Calculated properties

compound; space group; case; method; remark; result
Co2IrV2; P4/mbm, #127; -; PET-OMat-S (machine-learned potential); -; bulk modulus 234 GPa
Zn2TlRbSb2; P-3m1, #164; -; DFT (PBEsol); -; "computed widest gap near the Fermi level 0.255 eV; computed gap between filled and empty levels 0.255 eV"
Sb2Se5; C2/m, #12; -; SevenNet-l3i5+D3(BJ) (machine-learned potential); -; volume 30 Å³ per atom
Sc3AsSe2 (0 1 0); C2/m, #12; 11.5 Å film; r2SCAN meta-GGA; -; density of states within about 0.2 eV of the Fermi level 0.619 states/eV per atom
Cu2Li14O9; P-3, #147; -; HSE12s; doubtful; computed band gap 3.9 eV
Bi2Mg2Ba (1 0 1); I4/mmm, #139; 8.8 Å film; HSE06 hybrid DFT; -; computed smallest direct gap 1.253 eV
AlZnPtRu; F-43m, #216; neutral Zn_Ru, 32-atom cell; DFT-LDA; -; density of states within about 0.4 eV of the Fermi level 0.265 states/eV per atom
La4GeBiTe2; P2/m, #10; Mo_Bi, 1 in 4; r2SCAN meta-GGA; -; substitution energy 4.7 eV
TiV2C2; R-3m; (11-20) surface, 7.3 Å film; MACE-MPA-0 (machine-learned potential); -; surface energy 2.9 J/m²
Pb4SnSTe4; C2/m; neutral Sn interstitial, 30-atom cell; HSE06 hybrid DFT; -; "computed widest gap near the Fermi level 0.306 eV; computed gap between filled and empty levels 0.062 eV"
PtIr5Mo2; Amm2, #38; Ti_Mo (site 2 of 2), 1 in 8; r2SCAN+SOC; -; density of states within about 0.4 eV of the Fermi level 0.671 states/eV per atom
Ni3Pd3Co2; Cm, #8; Ag_Pd (next to 2 Co, 5 Ni and 5 Pd), 1 in 9; DFT (PBEsol); -; substitution energy 0.5 eV
Ga2Al2NP3; P3m1; -; DFT (PBEsol); -; bulk modulus 98 GPa
CuCoLa2O6 (11-20); R-3, #148; 5.5 Å film; DFT (PBEsol); -; work function 5.2 eV
RuIr2NiAl4; P4mm; (110) surface, 10.5 Å film; DFT (PBEsol); -; surface energy 2.2 J/m²
SnZn8Mg3; P3m1, #156; neutral Zn_Mg (next to 3 Mg, 1 Sn and 12 Zn), 36-atom cell; r2SCAN+D3(BJ); -; density of states within about 0.4 eV of the Fermi level 0.263 states/eV per atom
Cr2Pd6Ni; Fmmm; (001) surface, 11.6 Å film; r2SCAN meta-GGA; "not the ground state; doubtful"; surface energy 1.8 J/m²
BaMgB2O5; C2; La substituting for Ba, 1 in 6; DFT (PBEsol); -; substitution energy 1.4 eV
NaCl-type LaTe; -; -; AM05+SOC; -; density of states within about 0.4 eV of the Fermi level 0.703 states/eV per atom
OsRu2P12; P1, #1; -; DFT (PBEsol); -; electron effective mass 0.48 electron masses
ScSb (11-20); P6_3/mmc, #194; 4.1 Å film; r2SCAN meta-GGA; -; surface energy 0.8 J/m²
La2BaSe3 (10-10); P-3m1, #164; 3.8 Å film; DFT (PBEsol); -; work function 3.1 eV
PtTaS2Se2; -; Cl_Se (next to 2 Pt and 1 Ta) in a sheet, 6.25% Cl; DFT (PBEsol); -; work function 4.8 eV
B5P2As2Sb; Imm2, #44; Hg_B (next to 2 As and 2 Sb), 1 in 25; r2SCAN meta-GGA; doubtful: the moment doesn't fit the electron count, so bands are partly filled on this k-mesh; "net spin moment of the cell 0.569 μB; largest spin moment on one atom 0.046 μB"
Mo6BaTe8; R-3, #148; neutral C_i, 30-atom cell, from the pure elements; optB88-vdW; doubtful: it includes the strain energy of another functional's geometry; formation energy 2.7 eV
Cs3PS3; R3m; neutral Li interstitial, 56-atom cell; r2SCAN+D4; -; "net spin moment of the cell 1 μB; largest spin moment on one atom 0.312 μB"
GeTe2 (1 1 0); I-42d, #122; 8.2 Å film; r2SCAN meta-GGA; -; ionization energy 4.4 eV
Y2Si3Ge3; C2/m; -; DFT (PBEsol); -; elastic Debye temperature 421.2 K
NiAs-type NbS (11-20); -; 4.9 Å film; SG4; -; work function 3.6 eV
Al4CuPdSc2; Amm2, #38; Zr_Sc (next to 10 Al and 3 Cu), 1 in 8; r2SCAN meta-GGA; -; substitution energy 0.1 eV
Hg3S2Se (0 1 0); Cc, #9; 12.7 Å film; vdW-DF2; -; ionization energy 5.5 eV
Ru2CuAl3; Cmmm; (010) surface, 12.5 Å film; DFT (PBEsol); -; surface energy 2.2 J/m²